crystal & space group & case & functional & result \\
\hline
ZnGa3Al3 & R3 & start: r²SCAN & G₀W₀@r2SCAN & G0W0 quasiparticle lifetime of electrons 2 eV above the Fermi level 13.7 fs; inelastic mean free path (IMFP) of 2 eV electrons from G₀W₀ 21.0 nm; inelastic lifetime τ of 2 eV holes in the G0W0 approximation 11.8 fs; hole IMFP at 2 eV (G0W0) 16.3 nm; inelastic mean free path (IMFP) of 5 eV electrons from G₀W₀ 4.1 nm \\
TiSn2O4 & P4_2/mbc & - & r2SCAN meta-GGA & cell volume per atom 15.4 Å³/atom \\
zincblende MgTe & - & temperature: 300 & Boltzmann equation in r2SCAN+rVV10 & isotropically averaged lattice contribution to the thermal conductivity at 300 K (vdW-corrected r2SCAN) 15.4 W/m·K; lattice thermal conductivity along the least conductive direction at 300 K (BTE, r2SCAN) 15.37 W/m·K; lattice thermal conductivity anisotropy ratio κ_max/κ_min at 300 K (BTE, r2SCAN) 1.00; r2SCAN Boltzmann-equation mean phonon linewidth relative to frequency at 300 K 0.82 %; ratio of coherence conductivity κc to total lattice thermal conductivity κL at 300 K (BTE with the r2SCAN functional) 0.72 % \\
KPt2Se3 & R-3m & - & r2SCAN with the gap of HSE06, with independent particles & k (film, λ = 193 nm) 1.65; real part of the film's complex refractive index at 193 nm 2.27 \\
Mo3AlGe4Si & C2 & - & Meep, on r2SCAN & wire-grid PER at 365 nm 62.4 dB; transmittance of the wire-grid polariser at a wavelength of 365 nm 58 % \\
(100) PbGe3O8 surface & Cmmm & - & r2SCAN meta-GGA & valence band maximum below the vacuum level 7.66 eV \\
Re3B & Pnma & - & r2SCAN meta-GGA & ΔHf -0.21 eV atom⁻¹ \\
(110) LaSiAsP2 surface & Pna2_1 & - & r2SCAN meta-GGA & surface energy per unit area 0.63 J/m2 \\
CuAu-ordered GaAlN2 & - & temperature: 300 & Boltzmann equation in r2SCAN & mean phonon thermal conductivity at 300 K calculated with the r2SCAN functional 145.2 W/m·K; lattice thermal conductivity along the least conductive direction at 300 K (BTE, r2SCAN) 118.61 W/m·K; lattice thermal conductivity anisotropy ratio κ_max/κ_min at 300 K (BTE, r2SCAN) 1.34; r2SCAN Boltzmann-equation mean phonon linewidth relative to frequency at 300 K 0.33 %; ratio of coherence conductivity κc to total lattice thermal conductivity κL at 300 K (BTE with the r2SCAN functional) 0.04 % \\
orthorhombic LaScO3 & - & - & HSE06 hybrid DFT & net spin moment 0.00 Bohr magnetons per atom \\
Zr2O3 & Pmc21 & - & DFT (PBEsol) & ΔHf -3.19 eV atom⁻¹ \\
CuSbTeSe & R3m & - & DFT (PBEsol) & bulk modulus B0 62 GPa \\